Calculated properties

According to HSE06@PBE, Al3InO6 in R3 has a theoretical Eg (direct) of 5.265 eV. According to PBEsol, ZnCd3S2Se2 in R3m (+3% equibiaxial strain in (11-20)) (remark: doubtful: the gap is so narrow that the bands may be inverted) has a hole effective mass (harmonic mean over directions) of 0.146 mₑ.